Calculated properties

| Formula | Space group | System | Functional | Remark | Result |
|---|---|---|---|---|---|
| La2Pd4GaAs3 | C222 | In substituting for Pd (site 3 of 3), 1 in 12 | HSE06 | - | density of states within about 0.4 eV of the Fermi level 0.331 states/eV per atom |
| ordered Ge₂.₅Si₁.₅C | No. 44 | (010) facet, 5.4 Å thick layer | r²SCAN | - | surface energy 1.0 J/m² |
| CrMgO₇P₂ | No. 5 | arsenic incorporated on the phosphorus sublattice (As_P), 25% As substitution | PBEsol+U | - | net spin moment of the cell 8 μB; largest spin moment on one atom 3.841 μB |
| Ge₃SSeTe | No. 8 | - | GGA-PBEsol | - | lattice constant a 7.048 Å; lattice constant b 3.957 Å; lattice constant c 9.614 Å; density 5.655 g/cm³; mean distance to the nearest neighbour 2.618 Å; β of the conventional cell 90.98 ° |
| Cu₂LiP₂Y | No. 164 | (101̄0) facet, 6.8 Å thick layer | optB88-vdW | doubtful: it includes the strain energy of another functional's geometry | surface energy 1.7 J/m² |
| Cu₄FePd₄ | No. 139 | - | SevenNet-0 (machine-learned potential) | - | elastic constant C44 54.72 GPa; highest zone-centre vibration of the computed cell 215.9 cm⁻¹; Poisson's ratio (Hill average) 0.382; longitudinal speed of sound in a polycrystal 4.253 km/s; transverse speed of sound in a polycrystal 1.861 km/s; elastic Debye temperature 263.2 K |
| Br₄I₂K₂Ti | No. 12 | (001) facet, 18.7 Å thick layer | rev-vdW-DF2 | doubtful: it includes the strain energy of another functional's geometry | surface energy 0.1 J/m² |
| Al₃As₅Ga₃Sb | No. 6 | lead incorporated on the aluminum sublattice (Pb_Al) (site 1 of 3), substituted fraction x = 1/12 | HSE06 | - | calculated widest gap near the Fermi level 0.739 eV; calculated gap between filled and empty levels 0.000 eV |
| Al₄CuPdSc₂ | No. 38 | niobium incorporated on the scandium sublattice (Nb_Sc) (next to 10 Al and 3 Cu), substituted fraction x = 1/8 | r²SCAN | - | substitution energy 1.3 eV |
| ClCsF₂ | No. 58 | (001) facet, 9.7 Å thick layer | HSE06 | - | ionization energy 7.6 eV |
| ordered Ta₀.₇₅Nb₀.₂₅Co₃ | No. 187 | neutral tantalum vacancy defect (Vac_Ta) (site 1 of 2), supercell of 48 atoms | r2SCAN+rVV10 | - | density of states within about 0.4 eV of the Fermi level 0.690 states/eV per atom; spin polarisation near the Fermi level -55.24 %; net spin moment of the cell 28.9 μB; largest spin moment on one atom 1.504 μB |
| Pt2NiCuAl6 | Cm | - | r²SCAN | - | formation energy -0.8 eV per atom |